Simulation summary

When PbBr2 (Pnma) is measured, the cohesive energy is 166.3 kcal/mol.
Task: estimate the r2SCAN+rVV10 result for cotunnite-type PbBr$_2$.
Answer: atomization energy per atom 3.08 eV per atom

In experiments on CoI2 (P-3m1), the cohesive energy is 2.52 eV per atom (heats of formation).
Task: estimate the r2SCAN+rVV10 result for α-CoI$_2$ (space group P-3m1, no. 164).
Answer: atomization energy per atom 2.88 eV per atom

When ZrO2 (P21/c) is measured, the cohesive energy is 7.59 eV per atom (atomization enthalpy at 298 K, from measured heats, thermochemical cycle).
Q: What does r2SCAN+rVV10 give for ZrO2 (space group P42/nmc)?
A: The atomization energy per atom is 7.67 eV per atom.

Task: estimate the r2SCAN result for B2 IrAl.
Answer: atomization energy per atom 6.39 eV per atom

Task: estimate the r2SCAN+rVV10 result for monoclinic ICl (space group P2$_1$/c, no. 14).
Answer: atomization energy per atom 1.63 eV per atom

Task: estimate the r2SCAN+rVV10 result for FeSi-type CoSi.
Answer: atomization energy per atom 5.41 eV per atom

Measurements on Rh2S3 (Pbcn) find a cohesive energy of 4.61 eV per atom.
Task: estimate the r2SCAN+rVV10 result for bowieite (Rh$_2$S$_3$).
Answer: atomization energy per atom 4.82 eV per atom

Q: What does r2SCAN+rVV10 give for defect chalcopyrite HgGa$_2$Se$_4$?
A: The atomization energy per atom is 3.11 eV per atom.

Task: estimate the r2SCAN result for hexagonal Fe$_2$P (space group P-62m, no. 189).
Answer: atomization energy per atom 4.54 eV per atom

In the lab, Ta2C (hexagonal) shows a cohesive energy of 8.58 eV per atom (atomization energy from thermochemical data at 298 K).
Task: estimate the RPA result for α-Ta$_2$C (r2SCAN-optimized structure).
Answer: atomization energy per atom 8.45 eV per atom

Task: estimate the r2SCAN result for brownmillerite Sr$_2$Co$_2$O$_5$ (space group Ima2, no. 46).
Answer: atomization energy per atom 5.11 eV per atom

Experimentally, Fe (Im-3m) has a cohesive energy of 418 kJ/mol (atomisation enthalpy).
Task: estimate the r2SCAN result for bcc Fe (space group Im-3m, no. 229).
Answer: atomization energy per atom 4.66 eV per atom

Experiment gives AlBr3 (P21/c) a cohesive energy of 262 kcal/mol (298 K).
Task: estimate the RPA result for monoclinic AlBr$_3$ (space group P2$_1$/c, no. 14) (r2SCAN+rVV10 optimized structure).
Answer: atomization energy per atom 3.00 eV per atom

Task: estimate the r2SCAN+rVV10 result for half-Heusler ZrCoSb.
Answer: atomization energy per atom 5.37 eV per atom

Task: estimate the r2SCAN result for cubic Laves phase LuAl$_2$.
Answer: atomization energy per atom 4.38 eV per atom

Q: What does r2SCAN+rVV10 give for B20 RuGe?
A: The atomization energy per atom is 5.66 eV per atom.

Q: What does r2SCAN give for tetragonal Tl$_2$CdSnSe$_4$ (space group I-42m, no. 121)?
A: The atomization energy per atom is 2.90 eV per atom.

Task: estimate the RPA result for hexagonal Pd$_2$Ge (space group P-62m, no. 189) (r2SCAN-optimized structure).
Answer: atomization energy per atom 4.23 eV per atom

In the lab, CsCl (Pm-3m) shows a cohesive energy of 3.23 eV per atom.
Q: What does r2SCAN give for B2 CsCl?
A: The atomization energy per atom is 3.23 eV per atom.

Task: estimate the r2SCAN result for monoclinic NaSbS2 (space group C2/c).
Answer: atomization energy per atom 3.18 eV per atom

Q: What does r2SCAN+rVV10 give for sigma-phase Ta$_2$Al?
A: The atomization energy per atom is 7.10 eV per atom.

Task: estimate the r2SCAN result for orthorhombic Ba$_2$GdInSe$_5$ (space group Cmc2$_1$, no. 36).
Answer: atomization energy per atom 4.49 eV per atom

Q: What does r2SCAN give for Nb3Ir (space group Pm-3n)?
A: The atomization energy per atom is 7.09 eV per atom.

Q: What does r2SCAN give for monoclinic KCu$_4$AsS$_4$ (space group P2$_1$, no. 4)?
A: The atomization energy per atom is 3.57 eV per atom.

As measured, HgCl2 (Pnma) has a cohesive energy of 529 kJ/mol, or 1.828 eV per atom (enthalpy of atomisation at 298 K).
Q: What does r2SCAN give for HgCl2 (space group Pnma)?
A: The atomization energy per atom is 1.81 eV per atom.

Q: What does r2SCAN+rVV10 give for monoclinic MoOCl$_2$ (space group C2/m, no. 12)?
A: The atomization energy per atom is 4.44 eV per atom.

In the lab, Bi (R-3m) shows a cohesive energy of 207.1 kJ/mol (enthalpy of atomization at 298 K).
Task: estimate the r2SCAN result for rhombohedral Bi (space group R-3m, no. 166).
Answer: atomization energy per atom 2.28 eV per atom

Q: What does r2SCAN+rVV10 give for rhombohedral CsGeI$_3$ (space group R3m, no. 160)?
A: The atomization energy per atom is 2.77 eV per atom.

In experiments on S (Fddd), the cohesive energy is 276.98 kJ/mol, or 2.8707 eV per atom (atomisation enthalpy from standard state).
Task: estimate the r2SCAN result for rhombohedral S (space group R-3).
Answer: atomization energy per atom 2.88 eV per atom

Task: estimate the r2SCAN+rVV10 result for defect stannite HgIn$_2$Te$_4$.
Answer: atomization energy per atom 2.67 eV per atom

Task: estimate the r2SCAN result for orthorhombic LaInO$_3$.
Answer: atomization energy per atom 5.77 eV per atom

Q: What does r2SCAN+rVV10 give for hexagonal ZrIrSn (space group P-62c, no. 190)?
A: The atomization energy per atom is 6.53 eV per atom.